Calculated properties

SiH4 adsorbed on bare CoSi2(111), ending in a Si-Co-Si trilayer, coverage 0.91 per nm², intact by r²SCAN+rVV10 (remark: not checked against measurements; at best metastable, as a reacted form is lower in r2SCAN+rVV10) -> binding energy to the surface (negative if bound) -0.20 eV
CHF3 adsorbed on 4H-SiC(0001) with monolayer H termination of the top Si atoms, associative (non-dissociative) adsorption at 1.02 nm⁻² by r²SCAN+rVV10 (remark: not checked against measurements) -> binding energy to the surface (negative if bound) -0.14 eV